Task: estimate the DFT-PBEsol result for the Mg1 Zn4 Zr5(1 0 1) surface (P4/mmm) (13.0 Å thin film).
Answer: E_surf 1.79 J m-2